Computed values

Calculations on Bi₂GeS₄ (space group R-3m) with HSE06 yield a calculated band gap of 1.14 eV.
With r2SCAN, we obtain for MgNa₂GeO₄ (space group Pc) a density of 3.22 g/cm³, an energy above competing phases of -6 meV/atom and a cohesive energy of 4.60 eV/atom.
With Boltzmann equation in the hybrid HSE06, with Cd's mass set to 65.4, we obtain for AgCd2InS4 (space group Cm) (temperature: 300, mass of: Cd, mass: 65.4) a mean lattice thermal conductivity at 300 K by the Boltzmann equation in HSE06, with one element's mass changed of 2.12 W/(m K), a lattice thermal conductivity in its best direction at 300 K by the Boltzmann equation in HSE06, with one element's mass changed of 2.57 W/(m K), a lattice thermal conductivity in its worst direction at 300 K by the Boltzmann equation in HSE06, with one element's mass changed of 1.85 W/(m K), a ratio of the best direction's lattice thermal conductivity to the worst's at 300 K by the Boltzmann equation in HSE06, with one element's mass changed of 1.39, a mean lattice thermal conductivity with one isotope of each element at 300 K by the Boltzmann equation in HSE06, with one element's mass changed of 2.13 W/(m K) and a mean width of the phonons, as a share of their frequency, at 300 K by the Boltzmann equation in HSE06, with one element's mass changed of 2.63 %.
With r2SCAN+U, we obtain for CoSn(PO4)2 (space group C2/m) (temperature: 300, grain: 50) (remark: without scattering by spins) a lattice thermal conductivity in its best direction at 300 K by the Boltzmann equation in r2SCAN+U of 8.85 W/(m K), a mean lattice thermal conductivity with one isotope of each element at 300 K by the Boltzmann equation in r2SCAN+U of 7.21 W/(m K), a lattice thermal conductivity along a at 300 K by the Boltzmann equation in r2SCAN+U of 7.46 W/(m K), a lattice thermal conductivity along b at 300 K by the Boltzmann equation in r2SCAN+U of 8.85 W/(m K) and a lattice thermal conductivity along c at 300 K by the Boltzmann equation in r2SCAN+U of 5.02 W/(m K).
With HSE06, we obtain for Be₂MgTe₃ (space group Cc) a calculated least direct gap of 3.09 eV, a calculated band gap with spin-orbit coupling of 2.46 eV, a density of 4.58 g/cm³ and an energy above competing phases of 47 meV/atom.
With r2SCAN, we obtain for Al₂CS (space group P-3m1) a formation energy of -0.73 eV per atom.
With r2SCAN, we obtain for Hf₃ScN₂ (space group P-3m1) a bulk modulus of 158 GPa.
Calculations on Ru₂Tb₅Te₂ (space group Cmcm) with HSE06 (remark: 4f levels left out) yield a calculated band gap of 0.00 eV.
With r2SCAN, we obtain for Ru₂NaRb₃O₈ (space group P-3m1) a formation energy of -1.47 eV per atom.
With HSE06 with spin-orbit coupling, we obtain for GaMg₂AgTe₄ (space group I-42m) a calculated band gap of 1.94 eV.
With r2SCAN, we obtain for Y₃Te₂ (space group R-3m) (remark: the magnetic order is undecided) a largest atomic moment of 0.16 μB, a magnetisation of 0.00 T, a size of the spin polarisation at Fermi level of 0.00 % and a lead of parallel spins over the best other order of 0.0 meV per magnetic atom.
With r2SCAN, we obtain for Y₃As₂Te (space group C2/m) a net magnetic moment of 0.00 μB per atom.